With r²SCAN, we obtain for C_{i} diffusion in hexagonal ruthenium metal (space group P63/mmc) (at the highest-energy saddle point for 3D diffusion, C coordinated by 4 Ru) a Bader charge on C of -0.68 e and a V_Bader(C) of 7.2 Å^3.
Calculations on an In atom (neighbours O at 2.06, 2.11, 2.12, 2.13, 2.40 and 2.47 Å; nearest metal In at 3.11 Å; 4.9 Å from the defect) at an O vacancy (charge +1; the missing O was bonded to 2 In and 2 Ga; nearest metals Ga at 1.8 Å, Ga at 1.9 Å, In at 2.2 Å, In at 2.4 Å and Ga at 3.5 Å) in amorphous In-Ga-Zn oxide (In:Ga:Zn = 3:2:1) with HSE06 on r2SCAN geometries (remark: a learned potential made the glass; this form is never the stable one in HSE06) yield a s-like net spin within the atom's PAW radius of 0.004 electrons, a p spin population ρp inside the atom's PAW sphere of 0.004 electrons and a spin-up minus spin-down d occupation in the atom's PAW sphere of 0.002 electrons.
With rev-vdW-DF2, we obtain for B–H bond scission of BH* to B* + H* over Ir(111) a d(B–H) at the transition state for the bond being cleaved of 1.73 Å, a rigid-slab imaginary frequency at the first-order saddle point, given as a positive number of 448 cm⁻¹, a net atomic Bader charges summed over the adsorbate in the transition state of 0.39 e and a change in forward activation energy on including zero-point energy of -0.06 eV.
Calculations on H scission step SiHOC(CH3)(CHC(CH3)(O))* → SiOC(CH3)(CHC(CH3)(O))* + H* on the (211) facet of Rh with rev-vdW-DF2 (remark: not checked against measurements; a bond is so stretched that an adsorbate may be little more than its pieces) yield a reaction energy E_rxn, non-interacting separate adsorbates of -1.11 eV.